fluorine interstitial in the subsurface region of tetragonal MoSi₂(112) (Si-terminated), most favorable subsurface site in the 2.15–4.3 Å depth range for the most weakly adsorbed atom at a coverage of 9.7 F atoms per nm² (8 per supercell), the rest left on the surface | BEEF-vdW on rescaled rev-vdW-DF2 geometries (remark: the same calculation in rev-vdW-DF2 missed its lab check on pure metals; a whole plane shifted sideways, so it may depend on the slab's size) | relative energy (on-surface fluorine taken as zero) 6.10 eV
subsurface interstitial F under the N-terminated ε-TaN(10-11) surface, most favorable subsurface site in the 2.15–4.3 Å depth range for the most weakly adsorbed atom at a coverage of 9.5 F atoms per nm² (8 per supercell), the rest left on the surface | rev-vdW-DF2 (remark: this method missed its lab check on pure metals) | relative energy (on-surface fluorine taken as zero) 2.62 eV